1. HfO2 [Pca21], Ti on Hf's site next to a vacancy of O, charge -1, spin 1/2, on the O site with 4 Hf at a mean 2.18 Å, about C1 symmetry, nucleus: O with 1 Ti at 1.99 Å and 2 Hf at 2.06 to 2.10 Å, 1.99 Å from the atom with the most spin: PBEsol on HSE06 geometries (remark: the electron may be partly the host's own) isotropic hyperfine interaction with the oxygen-17 nucleus 3.48 MHz, electron–nuclear dipolar coupling constant T for ¹⁷O (A∥ = A$_{iso}$ + 2T) -0.79 MHz, electric quadrupole interaction constant eQV_zz/h of O-17 1.43 MHz, spin density integrated over the atom's Voronoi cell 0.003 electrons